Calculated properties

amorphous zinc indium aluminum oxide (Zn$_{0.4}$In$_{0.39}$Al$_{0.21}$O$_{1.3}$) by r2SCAN+rVV10 (remark: a learned potential made the glass) -> dens. 5.659 g/cm^3, Young's modulus 102 GPa, average cation CN 4.75, mean bond length 2.029 angstrom, formation energy relative to the pure elements -2.00 eV per atom